According to PBEsol ΔSCF on r2SCAN geometries, a Ta atom (bonded to 5 O at 1.83 to 2.14 Å; 2.4 Å from the defect's centre; 3.3 Å into the amorphous Ta2O5 from the electrode's outer plane) at an O vacancy (1.9 Å into the amorphous Ta2O5 from the electrode's outer plane) in a stack of TiN(001)/a-Ta2O5/TiN(001) MIM structure with 5.2 added oxygen atoms per nm² (remark: atoms' shifts narrowly missed their lab check; one small model of the interface; a lower structure may be missing) has a Ta 4f CLS vs. the same atom with the defect absent of 0.08 eV, an initial-state contribution to the Ta 4f core-level shift relative to the same atom without the defect of -0.02 eV and a final-state contribution to the Ta 4f core-level shift relative to the same atom without the defect of 0.10 eV.